DFT results

Compound, Space group, Case, Functional, Remark, ¹⁷O principal hyperfine coupling constant (smallest in magnitude) [MHz], ¹⁷O principal hyperfine coupling constant (middle by magnitude) [MHz], Principal component of A(¹⁷O) with the largest absolute value [MHz], Core-polarization contribution to the ¹⁷O isotropic hyperfine coupling constant [MHz]
alpha-alumina, R-3c, "aluminum-site lanthanum next to aluminum-site magnesium (La(Al)–Mg(Al)), charge 0, spin 1/2, about C1 symmetry, nucleus: O with 4 Al at 1.86 to 1.99 Å, 2.74 Å from the atom with the most spin", HSE06, -, -0.08, -0.12, -11.9, 3.06
monoclinic zirconia, -, "oxygen-site nitrogen next to zirconium-site yttrium (N(O)–Y(Zr)), charge -1, spin 1/2, on the O site with 4 Zr at a mean 2.21 Å, about C1 symmetry, nucleus: O with 3 Zr at 2.13 to 2.24 Å and 1 Y at 2.29 Å, 2.81 Å from the atom with the most spin", HSE06, this charge is never the stable one, -1.20, -1.28, -12.1, 2.73
quartz-type germanium dioxide, -, "germanium-site hafnium (Hf(Ge)), charge +1, spin 1/2, about C1 symmetry, nucleus: O with 2 Ge at 1.75 Å, 2.91 Å from the atom with the most spin", HSE06, -, -3.31, -3.35, -14.2, 2.75
α-quartz silica, P3_221, "oxygen-site sulfur next to copper at an interstitial site (S(O)–Cu(i)), charge 0, spin 1/2, about C1 symmetry, nucleus: O with 2 Si at 1.62 Å, 3.21 Å from the atom with the most spin", HSE06, this charge is never the stable one, -8.11, -8.21, -10.3, 0.25
beta-gallium oxide, C2/m, "gallium-site zinc next to the oxygen vacancy (Zn(Ga)–V(O)), charge 0, spin 1/2, on the O site with 3 Ga at a mean 1.91 Å and the Ga site with 6 O at a mean 2.00 Å, about C1 symmetry, nucleus: O with 3 Ga at 1.84 to 1.95 Å, 1.84 Å from the atom with the most spin", HSE06, this charge is never the stable one, -37.6, -38.2, -67.1, 7.16
m-hafnium oxide, -, "hafnium-site silicon next to nitrogen at an interstitial site (Si(Hf)–N(i)), charge +2, spin 1/2, about C1 symmetry, nucleus: O with 1 N at 1.32 Å and 3 Hf at 2.26 to 2.74 Å, 1.32 Å from the atom with the most spin", HSE06, -, 6.40, 9.66, -62.8, 16.8